Rb2CaF2I2 (I4/mmm) was studied in AK13 (remark: doubtful), where its average electron effective mass equals 3.28 m_0.

Within DFT (PBEsol), trigonal CsHgScCl₆ (P312, trigonal) is found to have an average electron effective mass of 0.92 m_0.

Within r²SCAN+D3(BJ), monoclinic C₂H₄N₄ (P2₁/c, monoclinic) (external pressure of 1 GPa) is found to have an average electron effective mass of 1.72 m_0.

LaHfNO2 (Pmma) (at 7.5 GPa) was studied in DFT (r2SCAN), where its average electron effective mass equals 0.53 m_0.

α-KrF₂ was studied in rev-vdW-DF2, where its average electron effective mass equals 1.07 m_0.

orthorhombic Mo₂VReS₈ (Imm2, orthorhombic) (-2.4% isotropic strain within the (010) plane) was studied in rev-vdW-DF2, where its average electron effective mass equals 0.63 m_0.

Ba2GeS3 (C2/c) was studied in DFT (PBEsol), where its average electron effective mass equals 0.58 m_0.

Within DFT (r2SCAN), monoclinic Ba₂Mg₄Si₃GeO₁₄ (Pm, monoclinic) is found to have an average electron effective mass of 0.45 m_0.

triclinic C₁₂H₁₄N₄O₆Zn (P-1, triclinic) was studied in DFT (r2SCAN), where its average electron effective mass equals 1.77 m_0.

triclinic C₁₀H₁₀O₄Te₂ (P-1, triclinic) (external pressure of 1.5 GPa) was studied in HSE06+D3 (remark: doubtful: the cell may not be fully relaxed), where its average electron effective mass equals 1.18 m_0.

orthorhombic BaCO₃ (Pmmn, orthorhombic) was studied in DFT (PBEsol) (remark: doubtful), where its average electron effective mass equals 1.64 m_0.

Within hybrid DFT (HSE06), tetragonal LiGaS₂ (I-42d, tetragonal) is found to have an average electron effective mass of 0.35 m_0.

rhombohedral Rb₂KAg₃Sb₂ (R-3m, rhombohedral) was studied in DFT (r2SCAN), where its average electron effective mass equals 0.35 m_0.

orthorhombic SeO₃ (Cmcm, orthorhombic) (external pressure of 4 GPa) was studied in DFT (r2SCAN), where its average electron effective mass equals 0.57 m_0.

monoclinic Ba₂Cu₂Cd₂S₅ (C2/m, monoclinic) was studied in DFT (r2SCAN), where its average electron effective mass equals 0.27 m_0.

Within r²SCAN-L, triclinic LiSn₂Cl₅ (P1, triclinic) (+3% isotropic strain within the (001) plane) is found to have an average electron effective mass of 1.16 m_0.

monoclinic C₆H₆S₆ (P2₁/c, monoclinic) was studied in DFT (r2SCAN), where its average electron effective mass equals 1.58 m_0.

Within DFT (PBEsol), rhombohedral SnHg₂ZnTe₄ (R3m, rhombohedral) (remark: doubtful: the gap is so narrow that the bands may be inverted) is found to have an average electron effective mass of 0.09 m_0.

Within rSCAN, hexagonal ordered GaTe₀.₅Se₀.₅ (P-6m2, hexagonal) is found to have an average electron effective mass of 0.13 m_0.

Within DFT (r2SCAN), hexagonal RbPbBi (P6₃mc, hexagonal) (remark: doubtful) is found to have an average electron effective mass of 0.23 m_0.

PbHg4S5 (I-4m2) was studied in AM05, where its average electron effective mass equals 0.13 m_0.

Within vdW-DF2, ilmenite-type ZnSnO₃ (R-3, rhombohedral) (external pressure of 10 GPa) is found to have an average electron effective mass of 0.18 m_0.

orthorhombic InGa₂Al₂P₅ (C222, orthorhombic) was studied in TM, where its average electron effective mass equals 0.36 m_0.

CdI2-type NiO₂ (ε_[0001] = -3%, uniaxial) was studied in rVV10 (remark: doubtful: it relaxed to a cell whose proportions differ from the given one's by over 8%), where its average electron effective mass equals 0.69 m_0.

alpha-O (C2/m, monoclinic) (external pressure of 1.5 GPa) was studied in HISS, where its average electron effective mass equals 1.60 m_0.

Within SCAN, orthorhombic HCl (Pnma, orthorhombic) is found to have an average electron effective mass of 0.50 m_0.

Within HSEsol+SOC, monoclinic CaOF (C2/m, monoclinic) is found to have an average electron effective mass of 0.96 m_0.

monoclinic KTlO (C2/m, monoclinic) (-3.6% strain along [010], no Poisson relaxation) was studied in DFT (PBEsol), where its average electron effective mass equals 0.38 m_0.

orthorhombic Y₅Ga₃N₈ (C222, orthorhombic) (same cell size and shape as Sc₅Ga₃N₈) was studied in DFT (r2SCAN), where its average electron effective mass equals 0.35 m_0.

Within DFT (r2SCAN), monoclinic Li₂Al₂SiS₆ (Cc, monoclinic) is found to have an average electron effective mass of 0.42 m_0.

Within DFT-LDA, Sr2AsBr (R-3m) (on the lattice of Sr2AsCl) (remark: doubtful) is found to have an average electron effective mass of 0.40 m_0.

Within hybrid DFT (HSE06), cubic Cd₆TiO₈ (Fm-3m, cubic) (external pressure of 4 GPa) is found to have an average electron effective mass of 0.24 m_0.